DFT results

Q: What does BEEF-vdW give for BaPt$_{3}$ intermetallic (space group R-3m)?
A: The calculated band gap is 0.00 eV.